First-principles data

crystal  system  functional  remark  log10 of the barrier-crossing rate in s⁻¹ per vacant site from the gas phase at 100 °C and 1 Torr  log10 of the barrier-crossing rate in s⁻¹ per vacant site from the gas phase at 200 °C and 1 Torr  log10 of the barrier-crossing rate in s⁻¹ per vacant site from the gas phase at 300 °C and 1 Torr  log10 of the barrier-crossing rate in s⁻¹ per vacant site from the gas phase at 400 °C and 1 Torr  log10(k/s⁻¹) from the adsorbed state at 100 °C  log10(k/s⁻¹) from the adsorbed state at 200 °C
amorphous SiO2 with 4.1 OH per nm²  reaction (O)2Si(SiCl3)Cl* + H2O → (O)2Si(SiCl3)(OH)* + HCl (co-reactant's ligand exchange; following O-H* + Si2Cl6 → O-Si(SiCl3)Cl2* + HCl and then O-H* + O-Si(SiCl3)Cl2* → (O)2Si(SiCl3)Cl* + HCl; the grafted Si is bonded to two O of the surface; SiCl3 = trichlorosilyl), 1.45 nm² cell  transition-state theory on HSE06-D3(BJ)//r2SCAN+rVV10 with a CCSD(T) cluster correction  r2SCAN+rVV10 missed its lab check on barriers; a higher saddle may lie on the way; one patch of a glass that a learned potential made  -4.7  -3.4  -2.6  -2.0  -0.3  2.1